| Crystal | Space group | Functional | Remark | Result |
|---|---|---|---|---|
| YAgSe2 | P-42_1m, No. 113 | DFT (LDA) | - | hole mass (harmonic mean over directions) 0.481 m_e |
| lithium bismuthide | Immm, No. 71 | DFT-PBEsol | - | hole mass (harmonic mean over directions) 0.217 m_e; shear modulus (Hill average) 23.40 GPa; Young's modulus (Hill average) 55.72 GPa; highest zone-centre vibration of the computed cell 382.2 cm⁻¹; Poisson's ratio (Hill average) 0.191; longitudinal speed of sound in a polycrystal 3.431 km/s |
| SrSiN2 | I-42d, No. 122 | GLLB-SC | - | hole mass (harmonic mean over directions) 1.448 m_e |
| BaIn2O4 | Fd-3m | DFT (r2SCAN) | doubtful | hole mass (harmonic mean over directions) 4.242 m_e |
| AgZn2AlS4 | I-42m, No. 121 | DFT (LDA) | - | hole mass (harmonic mean over directions) 0.508 m_e |
| Li3Cl2At | Imm2, No. 44 | DFT-PBEsol | doubtful | hole mass (harmonic mean over directions) 0.805 m_e |
| La3YO4Br2I2 | I4mm, No. 107 | r²SCAN+D3(BJ) | - | hole mass (harmonic mean over directions) 0.962 m_e; highest zone-centre vibration of the computed cell 551.2 cm⁻¹; energy of mixing from Y2O2BrI and La2O2BrI in the P4mm structure 5.365 meV/atom |
| FrLuSe2 | R-3m | LDA+SOC | - | hole mass (harmonic mean over directions) 0.334 m_e |
| KAu3S2 | P-3m1, No. 164 | MS1 | - | hole mass (harmonic mean over directions) 0.382 m_e |
| MgCdZnS3 | P1, No. 1 | DFT-PBEsol | - | hole mass (harmonic mean over directions) 0.441 m_e; shear modulus (Hill average) 21.97 GPa; Young's modulus (Hill average) 59.24 GPa; Poisson's ratio (Hill average) 0.348; longitudinal speed of sound in a polycrystal 5.016 km/s |
| Sr4P2ClBr | P2/m | GAM | doubtful | hole mass (harmonic mean over directions) 0.996 m_e |
| RbLiCdO2 | C2/m, No. 12 | DFT (r2SCAN) | doubtful | hole mass (harmonic mean over directions) 2.098 m_e |
| CsRbTeF6 | P3, No. 143 | vdW-DF3-opt1 | doubtful: it relaxed to a cell whose proportions differ from the given one's by over 8% | hole mass (harmonic mean over directions) 3.300 m_e |
| Pb2Cd2S3Te | R3m, No. 160 | revTPSS | - | hole mass (harmonic mean over directions) 0.933 m_e |
| AgBO2 | C2/m | DFT-PBEsol | - | hole mass (harmonic mean over directions) 1.954 m_e |
| langasite-type Ca3Al3Si2TaO14 | - | DFT (LDA) | doubtful | hole mass (harmonic mean over directions) 2.977 m_e |
| CsKLiInCl6 | P3m1 | DFT (LDA) | - | hole mass (harmonic mean over directions) 1.749 m_e |
| BiInS3 | Cmc21 | r²SCAN+D3(BJ) | - | hole mass (harmonic mean over directions) 0.753 m_e |
| Sr2CaMgO4 | I-4m2, No. 119 | DFT (LDA) | - | hole mass (harmonic mean over directions) 1.068 m_e |
| Ca2In4S7O | R3m, No. 160 | DFT-PBEsol | doubtful | hole mass (harmonic mean over directions) 0.823 m_e |
| BaSrCa2As2O | I4mm | DFT-PBEsol | - | hole mass (harmonic mean over directions) 0.244 m_e; shear modulus (Hill average) 35.84 GPa; Young's modulus (Hill average) 87.57 GPa; elastic constant C11 112.4 GPa; elastic constant C12 31.46 GPa |
| CsRbK2I4 | P2/m, No. 10 | WC | - | hole mass (harmonic mean over directions) 1.103 m_e |
| In4AlAs2Sb3 | Cm | r²SCAN+rVV10 | doubtful: the gap is so narrow that the bands may be inverted | hole mass (harmonic mean over directions) 0.060 m_e |
| Au2HfCl2Br4 | C2/m, No. 12 | DFT (r2SCAN) | - | hole mass (harmonic mean over directions) 2.997 m_e |